Simulation summary

Formula & Space group & measured & Theory & Result \\
\hline
La2IrB2 & Immm & - & DFT-PBEsol & theoretical density 7.04 g/cm3; energy above the lowest-energy combination of other phases 433 meV per atom; density of states at the Fermi energy 0.76 per eV per atom \\
rhombohedral boron monosulfide & - & - & DFT-r2SCAN & theoretical density 2.46 g/cm3; energy of cohesion 5.05 eV per atom \\
chalcopyrite zinc germanium arsenide & - & density 5.32 g/cm³ (chalcopyrite) & DFT-r2SCAN & theoretical density 5.30 g/cm3; energy above the lowest-energy combination of other phases -61 meV per atom; energy of cohesion 3.00 eV per atom \\
HfVO4 & C2/m & - & r2SCAN+U & theoretical density 6.25 g/cm3; energy above the lowest-energy combination of other phases 48 meV per atom \\
NaBa2Ir & Cmcm, No. 63 & - & optB86b-vdW & theoretical density 5.85 g/cm3; density of states at the Fermi energy 0.456 per eV per atom \\
In8(BH4)I7 & F-43m, No. 216 & - & r2SCAN+rVV10 & theoretical density 4.69 g/cm3; energy of cohesion 2.66 eV per atom \\
Sc3ZrN4 & Cmmm, No. 65 & - & DFT-r2SCAN & theoretical density 5.08 g/cm3; energy above the lowest-energy combination of other phases -1 meV per atom; energy of cohesion 6.78 eV per atom; density of states at the Fermi energy 0.15 per eV per atom \\
CuSi2N3 & Cmc21, No. 36 & - & DFT-r2SCAN & theoretical density 4.52 g/cm3; energy above the lowest-energy combination of other phases 136 meV per atom; energy of cohesion 5.46 eV per atom \\